Relaxed structures from a DFT study of these cases, among others:
- the reaction HCl(g) → HCl(surface, split or whole) on initially bare amorphous InGaZnO4, after adsorbing 0.9 HCl per nm²
- the reaction HCl(g) → HCl(surface, split or whole) on initially bare amorphous InGaZnO4, after adsorbing 1.7 HCl per nm²
- the removal of one surface atom as ZnCl2(g) on initially bare amorphous InGaZnO4, after adsorbing 1.7 HCl per nm²
- the removal of one surface atom as H2O(g) on initially bare amorphous InGaZnO4, after adsorbing 1.7 HCl per nm²
- the reaction HCl(g) → HCl(surface, split or whole) on initially bare amorphous InGaZnO4, after adsorbing 3.4 HCl per nm²
- the removal of one surface atom as GaCl3(g) on initially bare amorphous InGaZnO4, after adsorbing 3.4 HCl per nm²
- the removal of one surface atom as ZnCl2(g) on initially bare amorphous InGaZnO4, after adsorbing 3.4 HCl per nm²
- the removal of one surface atom as H2O(g) on initially bare amorphous InGaZnO4, after adsorbing 3.4 HCl per nm²

They can include metastable forms and reference structures, such as a clean host or a free molecule. Learned potentials proposed many of the starting structures, and made any amorphous part.

The surface at one coverage (ClGa12H7In12O51Zn12), relaxed in r2SCAN+rVV10 with the first 49 atoms held:
95
Lattice="10.829 0 0 0.3179 10.7511 0 0 0 31" pbc="T T F"
H 6.159 1.301 2.038
H 9.985 6.903 2
O 6.706 1.677 2.732
H 1.831 8.44 2.737
O 10.09 6.826 2.95
O 8.868 9.608 3.05
H 6.772 5.285 3.134
O 2.513 8.651 3.381
H 3.297 10.146 3.561
Zn 3.717 7.121 3.902
Zn 6.086 3.032 4.03
O 6.423 4.947 3.963
O 2.601 5.678 4.016
In 7.698 0.346 4.124
Zn 0.766 6.134 4.088
Ga 9.493 8.29 4.071
O 3.888 10.652 4.162
O 5.386 7.717 4.442
O 4.489 2.702 5.114
O 0.259 7.92 5.051
O 1.716 3.176 5.243
Zn 1.709 9.127 5.236
Ga 4.83 9.322 5.173
O 7.258 2.042 5.269
In 2.622 1.39 5.402
H 9.552 5.044 5.396
O 10.501 5.272 5.447
O 6.345 10.305 5.376
O 8.415 7.617 5.45
In 3.377 4.463 5.578
In 6.727 6.307 5.645
O 9.246 10.389 5.787
O 0.994 0.127 5.881
O 3.435 8.629 6.243
In 5.629 1.426 6.6
O 8.09 4.944 6.619
O 4.987 5.459 6.582
Ga 10.218 0.599 6.681
O 9.913 2.411 6.734
Zn 8.079 2.971 6.749
In 10.23 7.105 6.838
In 7.68 9.351 6.783
In 0.573 3.853 6.89
O 3.678 0.929 7.12
O 2.184 5.177 7.183
Zn 4.381 7.154 7.381
O 6.287 7.765 7.385
O 6.467 2.804 7.964
Zn 2.419 8.977 7.968
O 6.54 0.061 8.011
O 0.606 8.427 7.951
O 10.434 5.516 8.201
O 8.824 8.273 8.175
Zn 5.707 4.556 8.266
O 1.48 2.465 8.446
Ga 8.694 4.998 8.422
O 9.937 0.273 8.497
Ga 2.917 1.266 8.79
O 3.255 7.339 8.931
Ga 7.109 7.519 9.138
Ga 10.198 9.228 9.078
In 2.398 5.443 9.204
O 7.149 5.659 9.161
O 9.013 3.395 9.295
O 2.868 10.27 9.272
In 10.594 1.955 9.61
O 4.272 4.593 9.584
In 6.388 1.124 9.712
O 4.332 1.707 9.923
O 5.788 8.421 10.262
Zn 3.881 8.427 10.466
O 8.36 7.82 10.562
Ga 4.732 3.328 10.831
O 1.271 4.708 10.801
O 10.686 9.629 10.789
O 6.536 2.878 10.945
Zn 1.84 10.319 10.945
O 1.301 1.435 11.005
Ga 8.263 3.389 11.014
O 7.571 10.651 11.24
O 9.418 2.02 11.478
Ga 7.07 8.916 11.533
O 2.482 8.701 11.722
Zn 9.121 0.126 11.83
O 8.86 4.976 11.766
In 2.014 3.017 12.012
Ga 10.733 5.127 11.952
Ga 8.599 6.849 12.138
Zn 0.668 8.406 12.258
O 3.883 3.457 12.405
O 10.458 6.831 12.512
H 10.461 2.984 12.92
O 7.373 7.861 12.994
O 0.31 3.67 13.102
Cl 10.485 10.028 13.699

The surface at one coverage (Cl2Ga12H8In12O51Zn12), relaxed in r2SCAN+rVV10 with the first 49 atoms held:
97
Lattice="10.829 0 0 0.3179 10.7511 0 0 0 31" pbc="T T F"
H 6.159 1.301 2.038
H 9.985 6.903 2
O 6.706 1.677 2.732
H 1.831 8.44 2.737
O 10.09 6.826 2.95
O 8.868 9.608 3.05
H 6.772 5.285 3.134
O 2.513 8.651 3.381
H 3.297 10.146 3.561
Zn 3.717 7.121 3.902
Zn 6.086 3.032 4.03
O 6.423 4.947 3.963
O 2.601 5.678 4.016
In 7.698 0.346 4.124
Zn 0.766 6.134 4.088
Ga 9.493 8.29 4.071
O 3.888 10.652 4.162
O 5.386 7.717 4.442
O 4.489 2.702 5.114
O 0.259 7.92 5.051
O 1.716 3.176 5.243
Zn 1.709 9.127 5.236
Ga 4.83 9.322 5.173
O 7.258 2.042 5.269
In 2.622 1.39 5.402
H 9.552 5.044 5.396
O 10.501 5.272 5.447
O 6.345 10.305 5.376
O 8.415 7.617 5.45
In 3.377 4.463 5.578
In 6.727 6.307 5.645
O 9.246 10.389 5.787
O 0.994 0.127 5.881
O 3.435 8.629 6.243
In 5.629 1.426 6.6
O 8.09 4.944 6.619
O 4.987 5.459 6.582
Ga 10.218 0.599 6.681
O 9.913 2.411 6.734
Zn 8.079 2.971 6.749
In 10.23 7.105 6.838
In 7.68 9.351 6.783
In 0.573 3.853 6.89
O 3.678 0.929 7.12
O 2.184 5.177 7.183
Zn 4.381 7.154 7.381
O 6.287 7.765 7.385
O 6.467 2.804 7.964
Zn 2.419 8.977 7.968
O 0.563 8.486 7.894
O 6.566 0.087 7.968
O 10.427 5.535 8.209
Zn 5.736 4.582 8.272
O 1.494 2.48 8.435
Ga 8.693 5.001 8.435
O 8.747 8.293 8.37
O 9.942 0.31 8.496
Ga 2.923 1.273 8.795
O 3.221 7.341 8.913
Ga 10.207 9.287 9.066
O 8.985 3.351 9.236
In 2.436 5.419 9.198
O 7.172 5.708 9.177
Ga 7.075 7.562 9.204
O 2.831 10.283 9.267
In 6.417 1.235 9.618
In 10.624 1.982 9.607
O 4.321 4.63 9.601
O 4.341 1.744 9.905
O 5.693 8.566 10.08
Zn 3.82 8.449 10.455
Ga 4.749 3.35 10.849
O 1.33 4.655 10.772
O 10.68 9.62 10.782
O 6.55 2.922 10.937
O 1.336 1.439 10.995
Ga 8.292 3.355 10.992
O 7.981 7.825 11.015
Zn 1.831 10.326 10.964
O 7.646 10.725 11.025
O 9.464 2.013 11.465
Ga 6.777 9.185 11.458
O 8.965 4.941 11.587
O 2.436 8.694 11.721
Zn 9.115 0.124 11.785
Ga 10.794 5.119 11.893
In 2.048 2.993 12.047
Zn 0.624 8.389 12.248
Ga 8.562 6.667 12.3
O 3.909 3.462 12.426
O 10.464 6.801 12.46
H 10.484 3.009 12.932
O 0.345 3.687 13.094
Cl 5.747 9.21 13.34
Cl 10.257 9.903 13.687
O 7.64 6.441 13.791
H 7.031 7.162 13.985

The surface at one coverage (Cl4Ga12H10In12O51Zn12), relaxed in r2SCAN+rVV10 with the first 49 atoms held:
101
Lattice="10.829 0 0 0.3179 10.7511 0 0 0 31" pbc="T T F"
H 6.159 1.301 2.038
H 9.985 6.903 2
O 6.706 1.677 2.732
H 1.831 8.44 2.737
O 10.09 6.826 2.95
O 8.868 9.608 3.05
H 6.772 5.285 3.134
O 2.513 8.651 3.381
H 3.297 10.146 3.561
Zn 3.717 7.121 3.902
Zn 6.086 3.032 4.03
O 6.423 4.947 3.963
O 2.601 5.678 4.016
In 7.698 0.346 4.124
Zn 0.766 6.134 4.088
Ga 9.493 8.29 4.071
O 3.888 10.652 4.162
O 5.386 7.717 4.442
O 4.489 2.702 5.114
O 0.259 7.92 5.051
O 1.716 3.176 5.243
Zn 1.709 9.127 5.236
Ga 4.83 9.322 5.173
O 7.258 2.042 5.269
In 2.622 1.39 5.402
H 9.552 5.044 5.396
O 10.501 5.272 5.447
O 6.345 10.305 5.376
O 8.415 7.617 5.45
In 3.377 4.463 5.578
In 6.727 6.307 5.645
O 9.246 10.389 5.787
O 0.994 0.127 5.881
O 3.435 8.629 6.243
In 5.629 1.426 6.6
O 8.09 4.944 6.619
O 4.987 5.459 6.582
Ga 10.218 0.599 6.681
O 9.913 2.411 6.734
Zn 8.079 2.971 6.749
In 10.23 7.105 6.838
In 7.68 9.351 6.783
In 0.573 3.853 6.89
O 3.678 0.929 7.12
O 2.184 5.177 7.183
Zn 4.381 7.154 7.381
O 6.287 7.765 7.385
O 6.467 2.804 7.964
Zn 2.419 8.977 7.968
O 0.564 8.515 7.883
O 6.576 0.077 7.963
O 1.545 2.354 8.184
O 10.408 5.527 8.201
Zn 5.692 4.588 8.266
Ga 8.685 4.975 8.444
O 8.773 8.321 8.41
O 10.01 0.353 8.529
Ga 2.918 1.231 8.863
O 3.291 7.344 8.913
O 8.913 3.271 9.148
Ga 7.141 7.559 9.121
Ga 10.248 9.347 9.068
O 7.175 5.723 9.194
In 2.285 5.437 9.265
O 3.012 10.138 9.338
In 10.775 2.189 9.527
In 6.524 1.258 9.587
O 4.251 4.634 9.605
O 4.436 1.696 9.879
Zn 4.11 8.624 10.129
O 5.99 8.567 10.155
O 1.036 4.072 10.527
O 1.603 1.351 10.641
Ga 4.78 3.317 10.732
O 1.113 6.66 10.657
O 10.757 9.633 10.831
O 7.475 0.018 10.977
O 6.603 2.929 10.986
Ga 8.383 3.352 10.954
Zn 1.812 10.255 10.983
H 1.683 7.248 11.185
O 9.111 4.968 11.329
O 8.31 7.877 11.262
O 9.693 2.131 11.433
Ga 7.045 9.203 11.545
Ga 10.965 5.373 11.679
Zn 9.19 0.364 11.804
In 1.7 2.736 12.172
Zn 10.2 8.39 12.183
Cl 2.951 8.678 12.17
O 3.765 3.408 12.276
Ga 8.378 6.348 12.339
O 10.157 6.665 12.881
H 4.208 3.115 13.08
O 0.947 4.451 13.119
O 6.926 5.764 13.179
Cl 6.115 9.186 13.477
H 6.418 6.484 13.57
Cl 9.714 10.02 13.755
Cl 1.728 1.14 13.925
H 0.572 4.539 14

The surface at one coverage (Cl4Ga12H10In12O51Zn12), relaxed in r2SCAN+rVV10 with the first 49 atoms held:
101
Lattice="10.829 0 0 0.3179 10.7511 0 0 0 31" pbc="T T F"
H 6.159 1.301 2.038
H 9.985 6.903 2
O 6.706 1.677 2.732
H 1.831 8.44 2.737
O 10.09 6.826 2.95
O 8.868 9.608 3.05
H 6.772 5.285 3.134
O 2.513 8.651 3.381
H 3.297 10.146 3.561
Zn 3.717 7.121 3.902
Zn 6.086 3.032 4.03
O 6.423 4.947 3.963
O 2.601 5.678 4.016
In 7.698 0.346 4.124
Zn 0.766 6.134 4.088
Ga 9.493 8.29 4.071
O 3.888 10.652 4.162
O 5.386 7.717 4.442
O 4.489 2.702 5.114
O 0.259 7.92 5.051
O 1.716 3.176 5.243
Zn 1.709 9.127 5.236
Ga 4.83 9.322 5.173
O 7.258 2.042 5.269
In 2.622 1.39 5.402
H 9.552 5.044 5.396
O 10.501 5.272 5.447
O 6.345 10.305 5.376
O 8.415 7.617 5.45
In 3.377 4.463 5.578
In 6.727 6.307 5.645
O 9.246 10.389 5.787
O 0.994 0.127 5.881
O 3.435 8.629 6.243
In 5.629 1.426 6.6
O 8.09 4.944 6.619
O 4.987 5.459 6.582
Ga 10.218 0.599 6.681
O 9.913 2.411 6.734
Zn 8.079 2.971 6.749
In 10.23 7.105 6.838
In 7.68 9.351 6.783
In 0.573 3.853 6.89
O 3.678 0.929 7.12
O 2.184 5.177 7.183
Zn 4.381 7.154 7.381
O 6.287 7.765 7.385
O 6.467 2.804 7.964
Zn 2.419 8.977 7.968
O 0.553 8.512 7.899
O 6.574 0.076 7.959
O 1.542 2.355 8.175
O 10.409 5.534 8.206
Zn 5.684 4.581 8.272
Ga 8.687 4.979 8.443
O 9.992 0.347 8.53
O 8.754 8.319 8.455
Ga 2.91 1.213 8.862
O 3.293 7.338 8.902
Ga 7.102 7.546 9.09
Ga 10.247 9.347 9.094
O 8.917 3.284 9.163
O 7.179 5.717 9.205
In 2.298 5.448 9.276
O 3.028 10.132 9.321
In 10.766 2.177 9.509
In 6.533 1.258 9.586
O 4.261 4.632 9.628
O 4.441 1.691 9.871
O 5.981 8.502 10.176
Zn 4.084 8.599 10.179
O 1.047 4.071 10.536
O 1.589 1.318 10.596
Ga 4.782 3.298 10.737
O 1.242 6.641 10.772
O 10.758 9.619 10.862
O 7.816 10.728 10.927
O 6.616 2.928 10.994
Ga 8.401 3.368 10.972
Zn 1.865 10.226 11.041
H 1.795 7.289 11.261
O 9.701 2.127 11.435
O 9.141 4.986 11.37
O 8.266 7.909 11.536
Ga 6.982 9.226 11.563
Ga 0.197 5.37 11.719
O 2.832 8.674 11.712
Zn 9.196 0.35 11.775
In 1.696 2.681 12.133
O 3.767 3.337 12.294
Zn 10.193 8.411 12.252
Ga 8.451 6.325 12.459
H 3.283 8.811 12.555
O 10.235 6.659 12.934
H 4.206 2.932 13.052
O 0.926 4.34 13.147
Cl 5.657 9.592 13.226
Cl 6.8 5.609 13.604
Cl 1.778 0.849 13.695
Cl 9.613 10.056 13.781
H 0.554 4.415 14.03

The surface at one coverage (Cl4Ga12H10In12O51Zn12), relaxed in r2SCAN+rVV10 with the first 49 atoms held:
101
Lattice="10.829 0 0 0.3179 10.7511 0 0 0 31" pbc="T T F"
H 6.159 1.301 2.038
H 9.985 6.903 2
O 6.706 1.677 2.732
H 1.831 8.44 2.737
O 10.09 6.826 2.95
O 8.868 9.608 3.05
H 6.772 5.285 3.134
O 2.513 8.651 3.381
H 3.297 10.146 3.561
Zn 3.717 7.121 3.902
Zn 6.086 3.032 4.03
O 6.423 4.947 3.963
O 2.601 5.678 4.016
In 7.698 0.346 4.124
Zn 0.766 6.134 4.088
Ga 9.493 8.29 4.071
O 3.888 10.652 4.162
O 5.386 7.717 4.442
O 4.489 2.702 5.114
O 0.259 7.92 5.051
O 1.716 3.176 5.243
Zn 1.709 9.127 5.236
Ga 4.83 9.322 5.173
O 7.258 2.042 5.269
In 2.622 1.39 5.402
H 9.552 5.044 5.396
O 10.501 5.272 5.447
O 6.345 10.305 5.376
O 8.415 7.617 5.45
In 3.377 4.463 5.578
In 6.727 6.307 5.645
O 9.246 10.389 5.787
O 0.994 0.127 5.881
O 3.435 8.629 6.243
In 5.629 1.426 6.6
O 8.09 4.944 6.619
O 4.987 5.459 6.582
Ga 10.218 0.599 6.681
O 9.913 2.411 6.734
Zn 8.079 2.971 6.749
In 10.23 7.105 6.838
In 7.68 9.351 6.783
In 0.573 3.853 6.89
O 3.678 0.929 7.12
O 2.184 5.177 7.183
Zn 4.381 7.154 7.381
O 6.287 7.765 7.385
O 6.467 2.804 7.964
Zn 2.419 8.977 7.968
O 0.554 8.511 7.9
O 6.573 0.075 7.959
O 1.542 2.353 8.172
O 10.41 5.532 8.205
Zn 5.683 4.58 8.271
Ga 8.687 4.98 8.444
O 9.989 0.346 8.529
O 8.756 8.314 8.455
Ga 2.909 1.213 8.861
O 3.294 7.339 8.902
Ga 7.102 7.546 9.091
Ga 10.248 9.345 9.095
O 8.914 3.282 9.16
O 7.177 5.718 9.203
In 2.295 5.452 9.274
O 3.028 10.133 9.321
In 10.764 2.178 9.505
In 6.532 1.26 9.585
O 4.258 4.63 9.624
O 4.439 1.692 9.87
O 5.98 8.505 10.174
Zn 4.083 8.602 10.179
O 1.045 4.074 10.531
O 1.584 1.32 10.595
Ga 4.778 3.299 10.737
O 1.228 6.651 10.758
O 10.756 9.622 10.863
O 7.813 10.733 10.929
O 6.614 2.933 10.99
Ga 8.399 3.372 10.969
Zn 1.865 10.228 11.043
H 1.786 7.292 11.252
O 9.701 2.134 11.435
O 9.137 4.995 11.351
O 8.265 7.912 11.526
Ga 6.981 9.229 11.561
Ga 0.193 5.374 11.71
O 2.828 8.673 11.71
Zn 9.196 0.354 11.773
In 1.69 2.683 12.131
O 3.76 3.34 12.293
Zn 10.191 8.414 12.251
Ga 8.449 6.328 12.45
H 3.28 8.806 12.554
O 10.231 6.661 12.929
H 4.198 2.935 13.052
O 0.916 4.342 13.14
Cl 5.655 9.581 13.226
Cl 6.808 5.602 13.602
Cl 1.78 0.854 13.695
Cl 9.615 10.064 13.779
H 0.546 4.422 14.023

The surface at one coverage (Cl7Ga12H13In12O51Zn12), relaxed in r2SCAN+rVV10 with the first 49 atoms held:
107
Lattice="10.829 0 0 0.3179 10.7511 0 0 0 31" pbc="T T F"
H 6.159 1.301 2.038
H 9.985 6.903 2
O 6.706 1.677 2.732
H 1.831 8.44 2.737
O 10.09 6.826 2.95
O 8.868 9.608 3.05
H 6.772 5.285 3.134
O 2.513 8.651 3.381
H 3.297 10.146 3.561
Zn 3.717 7.121 3.902
Zn 6.086 3.032 4.03
O 6.423 4.947 3.963
O 2.601 5.678 4.016
In 7.698 0.346 4.124
Zn 0.766 6.134 4.088
Ga 9.493 8.29 4.071
O 3.888 10.652 4.162
O 5.386 7.717 4.442
O 4.489 2.702 5.114
O 0.259 7.92 5.051
O 1.716 3.176 5.243
Zn 1.709 9.127 5.236
Ga 4.83 9.322 5.173
O 7.258 2.042 5.269
In 2.622 1.39 5.402
H 9.552 5.044 5.396
O 10.501 5.272 5.447
O 6.345 10.305 5.376
O 8.415 7.617 5.45
In 3.377 4.463 5.578
In 6.727 6.307 5.645
O 9.246 10.389 5.787
O 0.994 0.127 5.881
O 3.435 8.629 6.243
In 5.629 1.426 6.6
O 8.09 4.944 6.619
O 4.987 5.459 6.582
Ga 10.218 0.599 6.681
O 9.913 2.411 6.734
Zn 8.079 2.971 6.749
In 10.23 7.105 6.838
In 7.68 9.351 6.783
In 0.573 3.853 6.89
O 3.678 0.929 7.12
O 2.184 5.177 7.183
Zn 4.381 7.154 7.381
O 6.287 7.765 7.385
O 6.467 2.804 7.964
Zn 2.419 8.977 7.968
O 0.563 8.527 7.836
O 6.625 0.096 7.989
O 1.515 2.347 8.16
O 10.399 5.509 8.177
Zn 5.677 4.575 8.288
O 9.969 0.335 8.539
Ga 8.689 4.941 8.461
O 8.77 8.322 8.471
Ga 2.902 1.222 8.885
O 3.283 7.325 8.892
Ga 7.116 7.531 9.057
Ga 10.303 9.329 9.095
O 7.193 5.718 9.189
In 2.293 5.433 9.252
O 3.062 10.118 9.325
O 8.967 3.378 9.415
In 10.742 2.137 9.499
In 6.502 1.297 9.608
O 4.232 4.623 9.603
O 4.422 1.749 9.87
O 6.037 8.543 10.13
Zn 4.115 8.575 10.102
O 1.6 1.31 10.549
O 1.074 4.09 10.544
O 1.088 6.62 10.594
H 0.882 7.577 10.645
Ga 4.776 3.355 10.785
O 11.001 9.27 10.783
O 6.621 2.975 10.946
Zn 1.908 10.215 11.107
O 7.049 0.2 11.33
Ga 8.401 3.511 11.259
O 9.794 2.186 11.475
O 9.133 5.243 11.618
Ga 6.884 9.225 11.602
Ga 0.194 5.391 11.665
O 8.27 8.044 11.796
O 3.225 8.868 11.845
In 1.687 2.681 12.108
H 9.736 1.515 12.172
Cl 5.873 5.891 12.154
H 2.748 8.123 12.239
O 3.727 3.284 12.324
Zn 9.952 8.918 12.38
Ga 7.973 6.383 12.595
H 4.569 9.019 12.595
O 5.521 9.172 12.946
Zn 7.135 1.187 13.021
H 4.174 2.754 13.016
O 0.786 4.313 13.112
Cl 0.382 7.302 13.368
Cl 1.448 0.723 13.531
H 5.468 10.009 13.484
Cl 8.015 3.191 13.625
Cl 9.194 10.505 13.821
H 0.329 4.334 13.959
Cl 5.197 1.132 14.139
Cl 8.212 6.498 14.715

The surface at one coverage (Cl7Ga12H13In12O51Zn12), relaxed in r2SCAN+rVV10 with the first 49 atoms held:
107
Lattice="10.829 0 0 0.3179 10.7511 0 0 0 31" pbc="T T F"
H 6.159 1.301 2.038
H 9.985 6.903 2
O 6.706 1.677 2.732
H 1.831 8.44 2.737
O 10.09 6.826 2.95
O 8.868 9.608 3.05
H 6.772 5.285 3.134
O 2.513 8.651 3.381
H 3.297 10.146 3.561
Zn 3.717 7.121 3.902
Zn 6.086 3.032 4.03
O 6.423 4.947 3.963
O 2.601 5.678 4.016
In 7.698 0.346 4.124
Zn 0.766 6.134 4.088
Ga 9.493 8.29 4.071
O 3.888 10.652 4.162
O 5.386 7.717 4.442
O 4.489 2.702 5.114
O 0.259 7.92 5.051
O 1.716 3.176 5.243
Zn 1.709 9.127 5.236
Ga 4.83 9.322 5.173
O 7.258 2.042 5.269
In 2.622 1.39 5.402
H 9.552 5.044 5.396
O 10.501 5.272 5.447
O 6.345 10.305 5.376
O 8.415 7.617 5.45
In 3.377 4.463 5.578
In 6.727 6.307 5.645
O 9.246 10.389 5.787
O 0.994 0.127 5.881
O 3.435 8.629 6.243
In 5.629 1.426 6.6
O 8.09 4.944 6.619
O 4.987 5.459 6.582
Ga 10.218 0.599 6.681
O 9.913 2.411 6.734
Zn 8.079 2.971 6.749
In 10.23 7.105 6.838
In 7.68 9.351 6.783
In 0.573 3.853 6.89
O 3.678 0.929 7.12
O 2.184 5.177 7.183
Zn 4.381 7.154 7.381
O 6.287 7.765 7.385
O 6.467 2.804 7.964
Zn 2.419 8.977 7.968
O 0.572 8.467 7.837
O 6.663 0.134 7.991
Zn 5.82 4.6 8.195
O 10.435 5.447 8.224
O 1.495 2.573 8.45
O 8.793 8.273 8.421
O 9.825 0.306 8.523
Ga 2.782 1.261 8.68
Ga 8.857 4.826 8.924
O 3.284 7.388 8.944
Ga 7.168 7.447 9.012
Ga 10.307 9.293 9.055
O 2.272 10.466 9.123
O 8.906 2.942 9.248
In 2.452 5.381 9.236
O 7.196 5.64 9.179
In 7.303 1.465 9.438
O 4.278 4.396 9.42
In 10.678 1.963 9.61
O 4.146 1.549 9.986
O 6.098 8.374 10.158
Zn 4.174 8.252 10.481
H 4.067 0.763 10.595
Ga 4.787 3.22 10.692
O 10.948 9.392 10.741
O 6.584 2.996 10.815
O 1.343 4.593 10.811
O 9.164 5.053 10.849
O 7.501 0.09 11.022
Zn 1.848 10.375 11.106
O 0.996 1.511 11.223
O 3.807 10.007 11.296
O 8.486 8.03 11.526
Ga 7.021 9.267 11.456
Ga 7.898 3.94 11.709
Ga 10.743 5.398 11.681
H 8.196 7.19 11.937
Cl 3.587 6.627 11.988
O 8.966 2.481 12.213
Ga 10.167 8.666 12.219
H 4.096 9.94 12.221
O 3.862 3.363 12.268
In 1.756 3.022 12.417
O 10.967 7.025 12.458
Zn 7.937 0.86 12.794
H 9.648 2.812 12.825
H 4.34 2.979 13.028
O 10.869 4.157 13.113
Cl 7.071 5.402 13.076
O 9.432 10.023 13.287
Cl 6.021 9.124 13.357
Zn 1.865 7.178 13.458
Cl 1.617 9.437 13.516
Cl 6.329 1.784 13.956
H 0.318 4.57 13.959
H 9.97 10.178 14.072
Cl 2.082 1.898 14.465
Cl 1.893 5.697 15.037

The surface at one coverage (Cl7Ga12H13In12O51Zn12), relaxed in r2SCAN+rVV10 with the first 49 atoms held:
107
Lattice="10.829 0 0 0.3179 10.7511 0 0 0 31" pbc="T T F"
H 6.159 1.301 2.038
H 9.985 6.903 2
O 6.706 1.677 2.732
H 1.831 8.44 2.737
O 10.09 6.826 2.95
O 8.868 9.608 3.05
H 6.772 5.285 3.134
O 2.513 8.651 3.381
H 3.297 10.146 3.561
Zn 3.717 7.121 3.902
Zn 6.086 3.032 4.03
O 6.423 4.947 3.963
O 2.601 5.678 4.016
In 7.698 0.346 4.124
Zn 0.766 6.134 4.088
Ga 9.493 8.29 4.071
O 3.888 10.652 4.162
O 5.386 7.717 4.442
O 4.489 2.702 5.114
O 0.259 7.92 5.051
O 1.716 3.176 5.243
Zn 1.709 9.127 5.236
Ga 4.83 9.322 5.173
O 7.258 2.042 5.269
In 2.622 1.39 5.402
H 9.552 5.044 5.396
O 10.501 5.272 5.447
O 6.345 10.305 5.376
O 8.415 7.617 5.45
In 3.377 4.463 5.578
In 6.727 6.307 5.645
O 9.246 10.389 5.787
O 0.994 0.127 5.881
O 3.435 8.629 6.243
In 5.629 1.426 6.6
O 8.09 4.944 6.619
O 4.987 5.459 6.582
Ga 10.218 0.599 6.681
O 9.913 2.411 6.734
Zn 8.079 2.971 6.749
In 10.23 7.105 6.838
In 7.68 9.351 6.783
In 0.573 3.853 6.89
O 3.678 0.929 7.12
O 2.184 5.177 7.183
Zn 4.381 7.154 7.381
O 6.287 7.765 7.385
O 6.467 2.804 7.964
Zn 2.419 8.977 7.968
O 0.554 8.566 7.776
O 6.562 0.077 7.979
O 10.409 5.5 8.161
O 1.519 2.344 8.292
Zn 5.688 4.579 8.263
Ga 8.693 4.974 8.426
O 8.76 8.312 8.438
O 9.994 0.364 8.558
Ga 2.929 1.22 8.829
O 3.308 7.378 8.917
Ga 10.272 9.341 9.05
Ga 7.103 7.557 9.085
O 7.197 5.728 9.194
O 8.94 3.355 9.309
In 2.278 5.442 9.267
O 2.993 10.172 9.34
O 4.208 4.619 9.513
In 6.475 1.276 9.607
In 10.738 2.178 9.646
O 4.368 1.733 9.914
Zn 4.128 8.61 10.183
O 6.059 8.602 10.178
O 0.987 6.528 10.5
H 0.883 7.505 10.538
O 1.024 4.02 10.63
O 11.02 9.095 10.678
Ga 4.705 3.39 10.754
O 1.317 1.26 10.9
O 6.527 2.998 10.896
Ga 8.225 3.602 11.04
Zn 1.795 10.15 11.013
O 7.472 0.13 11.053
O 9.443 2.244 11.617
O 8.998 5.174 11.571
Ga 7.036 9.289 11.595
Ga 10.937 5.348 11.694
O 8.319 7.959 11.68
Cl 5.822 5.915 12.235
Cl 3.122 8.757 12.213
In 1.809 2.687 12.285
O 3.691 3.581 12.255
Zn 10.123 8.533 12.283
H 9.931 2.673 12.353
Ga 7.926 6.371 12.545
Zn 8.166 0.921 12.686
O 10.86 6.832 12.911
O 0.293 3.971 13.086
H 4.152 3.482 13.176
Cl 6.191 9.795 13.51
Cl 9.978 10.264 13.712
H 10.478 6.621 13.777
Cl 7.645 2.672 13.948
H 0.161 4.107 14.031
Cl 2.083 1.346 14.244
H 5.571 3.002 14.546
O 4.63 3.254 14.564
Cl 8.384 6.362 14.659
H 4.135 2.473 14.854

The surface at one coverage (Cl9Ga12H15In12O51Zn12), relaxed in r2SCAN+rVV10 with the first 49 atoms held:
111
Lattice="10.829 0 0 0.3179 10.7511 0 0 0 31" pbc="T T F"
H 6.159 1.301 2.038
H 9.985 6.903 2
O 6.706 1.677 2.732
H 1.831 8.44 2.737
O 10.09 6.826 2.95
O 8.868 9.608 3.05
H 6.772 5.285 3.134
O 2.513 8.651 3.381
H 3.297 10.146 3.561
Zn 3.717 7.121 3.902
Zn 6.086 3.032 4.03
O 6.423 4.947 3.963
O 2.601 5.678 4.016
In 7.698 0.346 4.124
Zn 0.766 6.134 4.088
Ga 9.493 8.29 4.071
O 3.888 10.652 4.162
O 5.386 7.717 4.442
O 4.489 2.702 5.114
O 0.259 7.92 5.051
O 1.716 3.176 5.243
Zn 1.709 9.127 5.236
Ga 4.83 9.322 5.173
O 7.258 2.042 5.269
In 2.622 1.39 5.402
H 9.552 5.044 5.396
O 10.501 5.272 5.447
O 6.345 10.305 5.376
O 8.415 7.617 5.45
In 3.377 4.463 5.578
In 6.727 6.307 5.645
O 9.246 10.389 5.787
O 0.994 0.127 5.881
O 3.435 8.629 6.243
In 5.629 1.426 6.6
O 8.09 4.944 6.619
O 4.987 5.459 6.582
Ga 10.218 0.599 6.681
O 9.913 2.411 6.734
Zn 8.079 2.971 6.749
In 10.23 7.105 6.838
In 7.68 9.351 6.783
In 0.573 3.853 6.89
O 3.678 0.929 7.12
O 2.184 5.177 7.183
Zn 4.381 7.154 7.381
O 6.287 7.765 7.385
O 6.467 2.804 7.964
Zn 2.419 8.977 7.968
O 0.559 8.515 7.894
O 6.699 0.142 8.011
Zn 5.726 4.585 8.23
O 10.387 5.529 8.177
O 8.749 8.257 8.348
O 1.364 2.245 8.41
Ga 8.686 4.953 8.442
O 9.747 0.311 8.488
Ga 2.771 1.111 8.733
O 3.276 7.351 8.891
Ga 10.194 9.32 9.028
In 7.688 1.439 9.237
O 7.155 5.71 9.175
Ga 7.118 7.591 9.186
O 8.922 3.341 9.306
In 2.488 5.419 9.281
O 2.814 10.169 9.346
O 4.343 4.403 9.574
In 10.78 2.483 9.969
O 3.974 1.608 10.125
O 5.787 8.556 10.059
Zn 3.841 8.734 10.222
O 1.065 4.31 10.321
Ga 4.935 3.112 10.734
H 7.309 5.07 10.658
H 3.959 0.875 10.762
O 6.605 2.402 10.823
O 9.052 1.379 10.889
O 10.081 9.125 10.871
H 9.205 8.578 10.98
O 7.977 7.754 11.068
Cl 1.305 1.089 11.635
Ga 8.258 3.002 11.64
O 7.604 4.81 11.577
Cl 2.263 6.72 11.617
H 10.399 7.228 11.747
Ga 6.388 8.668 11.797
Ga 0.435 4.98 11.906
Zn 9.902 10.689 12.043
O 10.078 3.472 12.129
O 10.049 6.393 12.099
H 4.102 4.587 12.343
O 4.403 3.669 12.436
Ga 8.118 6.388 12.365
Cl 4.299 9.598 12.371
O 6.356 7.113 12.84
Cl 7.6 10.199 12.937
H 7.039 1.923 13.401
O 7.804 2.51 13.396
O 1.167 4.413 13.51
H 5.78 6.896 13.587
In 0.369 2.436 13.7
O 10.234 0.542 13.758
H 1.898 4.877 13.959
Zn 4.201 3.503 14.425
H 9.568 0.525 14.454
Cl 8.397 5.805 14.608
Cl 2.6 1.904 14.848
Cl 3.794 5.659 14.771
Zn 7.933 3.59 14.977
Cl 5.942 2.948 15.855
Cl 9.922 2.912 15.875
